DFT results

formula	symmetry	case	theory	remark	result	lab value
ScZrTaO$_{6}$	P4$_{2}$nm, #102	pressurized to 15 GPa	r2SCAN	-	volume 11.5 Å³/atom	-
PbHg$_{3}$Te$_{4}$	Amm2, #38	ordered variant in Amm2	PET-MAD-S 1.6 (machine-learned potential)	-	volume 38.2 Å³/atom	-
Y$_{2}$AuMg	Fm-3m, #225	-	PBEsol	-	density of states within about 0.2 eV of the Fermi level 0.858 states/eV per atom; mean Fermi velocity 3.297 10⁵ m/s; shear modulus (Hill average) 25.98 GPa; Young's modulus (Hill average) 69.09 GPa; elastic constant C11 90.66 GPa; elastic constant C12 56.25 GPa	-
AuBiTe	C2/c	+0.8% biaxial strain in the (001) plane	r2SCAN+D3(BJ)-ATM	doubtful: the gap is so narrow that the bands may be crossed or inverted	calculated smallest direct gap 0.651 eV	-
TiRh$_{7}$	Fm-3m, #225	(110)-plane biaxial strain: -1%	SevenNet-l3i5 (machine-learned potential)	-	energy relative to the unstrained cell 3.794 meV/atom; mean in-plane stress, positive in tension -4.287 GPa	-
Co5CuP	P4/mmm	-	optPBE-vdW	-	formation energy -0.01 eV/atom	-
Ba$_{2}$SiTeSe$_{3}$	P2$_{1}$/m, #11	-	PBEsol	-	hole mass (harmonic mean over directions) 0.558 m_e	-
Ga$_{2}$Al$_{4}$P$_{3}$As$_{3}$	P3m1, #156	-	PBEsol	-	formation energy -0.43 eV/atom	-
bcc Ar	-	-	HSE06+D3	-	calculated band gap 10.19 eV	Ar (solid, Fm-3m): band gap 14.17 eV (Wannier exciton series limit, exciton absorption spectra)
Ca$_{2}$Ga$_{2}$O$_{5}$	Ima2, #46	-	G0W0+BSE	-	refractive index at 589 nm with excitons 1.877	-
PdSn$_{3}$	Cmce, #64	(100) plane strained biaxially by +3%, remaining dimensions unchanged	r2SCAN	-	mean distance to the nearest neighbour 2.865 Å; shortest distance from Pd to its first shell of neighbours 2.847 Å; longest distance from Pd to its first shell of neighbours 2.953 Å	-
Pd$_{2}$Pt$_{2}$Si	Cmmm, #65	in the Ni$_{2}$Pd$_{2}$Si lattice	MVS	-	density of states within about 0.2 eV of the Fermi level 0.407 states/eV per atom	-